Computed values

DFT (r2SCAN) run on Dy3Pt2Ga9 (Immm) finished: Dy 5d PDOS at EF (states/eV/Dy atom) = 0.51, Pt 5d PDOS at EF (states/eV/Pt atom) = 0.17, Ga 4s PDOS at EF (states/eV/Ga atom) = 0.034, Ga 4p PDOS at EF (states/eV/Ga atom) = 0.16